Simulation summary

We ran HSE06@PBE on monoclinic Pb₂SnS₃(010) (space group No. 11) (8.4 Å thick) and found that its calculated smallest direct gap is 2.033 eV.

When NaCl-type strontium sulphide(110) (8.5 Å thick) is calculated with HSE06@PBE, the calculated smallest direct gap is 3.140 eV. As measured, bulk SrS (NaCl structure, Fm-3m) has a smallest direct gap of 4.83 eV (2 K, at X).